DFT results

When Ru_Al at the Σ3 (112)[1-10] STGB in CsCl-type RuAl (most stable site, 1 antisite per 0.87 nm²) is calculated with r2SCAN (remark: the host has moments that may be an artifact), the shortest Ru-Ru bond length at the antisite atom is 2.48 Å, the r_min(Ru-Al), measured from the antisite atom is 2.99 Å, the Bader charge on the Ru antisite atom is -0.05 e, the μ_Hirshfeld of the Ru antisite is 0.00 Bohr magnetons and the Voronoi cell volume of the Ru antisite atom is 13.5 Å3.